Calculated properties

Crystal, Space group, Method, Density of states within about 0.2 eV of the Fermi level [states/eV per atom]
HfAg8, I4/mmm, PBEsol, 0.551
Nb5MnRh4, P4/mmm, optB86b-vdW, 0.838
Ga3S4, C2/m, HSE06, 0.125
Zr3Fe2Cu, P4/mmm, TM, 0.627